According to perturbation theory (r2SCAN), trigonal Bi$_{2}$In$_{4}$S$_{9}$ (space group P$\bar{3}$c1) has an ion-clamped dielectric constant passed to AMSET of 9.1.
At the perturbation theory (r2SCAN) level, tetragonal Sr$_{8}$P$_{5}$I (space group I$\bar{4}$) shows an ion-clamped dielectric constant passed to AMSET of 7.0.
At the perturbation theory (r2SCAN) level, CuAu-ordered copper gallium disulfide (space group P$\bar{4}$m2) shows an ion-clamped dielectric constant passed to AMSET of 7.4.
At the perturbation theory (r2SCAN) level, BaIn2Sb4 (space group Pnma) (temperature: 600, bands: hse06, carriers: holes, doping: 19) shows an ion-clamped dielectric constant passed to AMSET of 19.7.
According to perturbation theory (r2SCAN), tetragonal Li$_{2}$MgHfS$_{4}$ (space group I$\bar{4}$m2) has an ion-clamped dielectric constant passed to AMSET of 6.5.
According to perturbation theory (r2SCAN), cubic potassium hydride (KH) (space group Fm$\bar{3}$m) has an ion-clamped dielectric constant passed to AMSET of 2.6.
According to perturbation theory (r2SCAN), monoclinic Mg$_{5}$ZnO$_{6}$ (space group C2/m) has an ion-clamped dielectric constant passed to AMSET of 3.2.
According to perturbation theory (r2SCAN), In5P3S3 (space group Pmm2) has an ion-clamped dielectric constant passed to AMSET of 7.2.
At the perturbation theory (r2SCAN) level, cubic ordered Hg$_{0.25}$Cd$_{0.75}$Se (space group P$\bar{4}$3m) shows an ion-clamped dielectric constant passed to AMSET of 7.8.
According to perturbation theory (r2SCAN), tetragonal BaHfN$_{2}$ (space group P4/nmm) has an ion-clamped dielectric constant passed to AMSET of 6.5.
At the perturbation theory (r2SCAN) level, tetragonal Ba$_{2}$AgScO$_{4}$ (space group P4/mmm) shows an ion-clamped dielectric constant passed to AMSET of 4.5.
According to perturbation theory (r2SCAN), AlSiTe (space group R-3m) has an ion-clamped dielectric constant passed to AMSET of 8.2.
At the perturbation theory (r2SCAN) level, GaAl2N3 (space group Cm) shows an ion-clamped dielectric constant passed to AMSET of 4.6.
At the perturbation theory (r2SCAN) level, triclinic TeSe$_{3}$O (space group P1) shows an ion-clamped dielectric constant passed to AMSET of 8.7.
According to perturbation theory (r2SCAN), rocksaline MgMoN$_{2}$ has an ion-clamped dielectric constant passed to AMSET of 11.2.
According to perturbation theory (r2SCAN), wurtzite zinc telluride has an ion-clamped dielectric constant passed to AMSET of 7.7.